First-principles data

Calculations on a C atom (in CH3; bonded to 3 H, and to 2 Ru of the surface) of reacted SiHMe3 (split into C2H6Si (on Ru), H (on Ru) and CH3 (on Ru)) on bare RuAl(110) (coverage 1.00 per nm²) with r²SCAN+rVV10 (remark: other products may be lower) yield a shortest bond length C-H of 1.09 Å, a longest bond length C-H of 1.18 Å, a shortest bond length C-Ru (to the surface) of 2.20 Å, a longest bond length C-Ru (to the surface) of 2.35 Å and a height above the adsorbate-free surface's top heavy atom of 2.0 Å.
With r²SCAN+rVV10, we obtain for (cyclopentadienyl)trimethoxohafnium adsorbed on wurtzite CoO(0001) with 5.7 bridging OH per nm² (a model of cobalt's native oxide) (1.40 nm² cell) (remark: includes a rearrangement of the surface) a change in the cell's dipole moment on adsorption (positive if its positive end points outward) of 0.11 e Å, a zero-point correction to the adsorption energy of 0.12 eV and a harmonic entropy of adsorption (250 °C, 1 bar) of -301 J/(mol K).
Calculations on the reaction Ni(tmeda)Cl2* → Ni(CH3N(CH3)CH2CHN(CH3)CH3)Cl2* + H* on Al/Ni-terminated NiAl(110) precovered with 6.1 Cl per nm² (1.64 nm² cell, tmeda: tetramethylethylenediamine) with harmonic transition-state theory on r²SCAN+rVV10//rev-vdW-DF2 (remark: the same calculation in rev-vdW-DF2 missed its lab check on clean surfaces' barriers; the layer rearranges into a higher form than its reference, and a lower one may exist; the search may have missed a lower arrangement of the layer; may be too fast, as any rise to the separated fragments isn't counted; may be bound too weakly, as this method favours another spin) yield a log10 of the forward rate constant in s⁻¹ (200 °C) of -9.3, a log10 of the forward rate constant in s⁻¹ (300 °C) of -5.3, a log10 of the forward rate constant in s⁻¹ (400 °C) of -2.6 and a log10 of the reaction probability per collision from the gas (300 °C, if the layer doesn't block it) of -10.6.
Calculations on the reaction [C5H7O2]* + Hf(NEtMe)4 → NEtMe* + [C5H7O2]Hf(NEtMe)3* (Hf(NEtMe)4 = tetrakis(ethylmethylamido)hafnium) at a full inhibitor layer of acetylacetone (enol) (bound by Hacac + OH* → C5H7O2* + H2O; 3.3 per nm²) on amorphous HfO2 with 6.7 OH/nm² (cell footprint 1.19 nm²) with optB88-vdW//r²SCAN+rVV10 (remark: not checked against measurements; a product has no bond to the surface, and might desorb; one patch of a glass that a learned potential made) yield a reaction energy (from the separated reactants to the adsorbed products) of -0.84 eV.